{"formula": "bare Cu(111) surface", "case": "reaction HfCp2Cl2 → Hf(C5H5)2Cl* + Cl* (HfCp2Cl2 = dichlorobis(cyclopentadienyl)hafnium), 0.88 nm² periodic slab model", "xc": "r²SCAN+rVV10", "dTS(Hf–Cl) of the bond cleaved in the reaction [Å]": 3.32, "lower bound on the saddle-point imaginary frequency [cm⁻¹]": 45}
{"formula": "aminated m-HfO2(001) with 3.8 bridging NH2 and 3.8 bridging OH per nm²", "case": "etch step *Hf + *OH + HCl(g) + H2O(g) → *Hf-Cl + H2O(g) + H2O(g) (HCl turning OH into H2O, with H2O as the proton's relay), in-plane supercell area: 1.06 nm2", "xc": "r²SCAN+rVV10", "remark": "the surface is metastable, as it has a lower form", "Hf-Cl separation at the saddle point (bond formed in the reaction) [Å]": 3.05, "O-H distance at the transition state (a bond that the reaction forms, shorter of two) [Å]": 1.26, "O-H distance at the transition state (a bond that the reaction forms, longer of two) [Å]": 1.56, "Cl-H separation at the saddle point (bond broken in the reaction) [Å]": 1.50, "O-H separation at the saddle point (bond broken in the reaction) [Å]": 1.03, "r‡(O-Hf), shorter of two cleaved bonds [Å]": 2.22}